Simulation summary

When the reaction Si-O + HF → Si-F + H-O of one molecule with one Si-O bond in Al2SiO5 with an amorphous structure (local environment of one typical 1.64 Å bond: 4 O around the attacked Si, 1 Si and 1 Al around the departing O, with a 129° bond angle at the latter) is calculated with r2SCAN on r2SCAN+rVV10 geometries (remark: the same calculation in r2SCAN+rVV10 missed its lab check on reaction energies; a learned potential made the glass; the search is unsure in glasses with a metal; the molecule splits at another bond first), the E(product) − E(empty glass) − E(free molecule) is 0.28 eV.
When adsorbed atomic Cl on the (110) surface of Mo in Im-3m (unreconstructed, with the step along [1-11], on the vicinal (5 4 -1) surface with terraces 11.5 Å wide, one Cl per 8.1 Å of step, with Cl at the step, bonded to 2 Mo of the step's edge) is calculated with RPBE on rescaled PBEsol geometries (remark: not checked against measurements), the ΔE vs. lowest-energy terrace site is -0.46 eV.
We ran r2SCAN+rVV10 on tetrakis(dimethylamido)titanium adsorbed on a full inhibitor layer of acetic acid (bound by AcOH + NH2* → C2H3O2* + NH3; 4.3 per nm²) on amorphous Si3N4 with 4.3 NH2 and 4.3 NH per nm² (1.16 nm² cell) (remark: not checked against measurements; one patch of a glass that a learned potential made; the slab has a lower form) and found that its energy of molecular adsorption, with negative values meaning bound is -0.87 eV.
When the polar Pca2₁ phase of HfO2 with 6.25 cat.% Mg and compensating vacancies on 3.12% of O sites ((111) thin film under +2% epitaxial strain, equal biaxial, one Hf30Mg2O62 SQS supercell, single-domain, Cartesian 1 along the longest lattice vector of the polar cell, 3 along +P with fluorite as the zero of polarization) is calculated with DFT (LDA) (remark: not checked against measurements), the C11 is 326 GPa, the C22 is 379 GPa, the C33 is 386 GPa, the C23 is 125 GPa, the C13 is 100 GPa and the C12 is 125 GPa.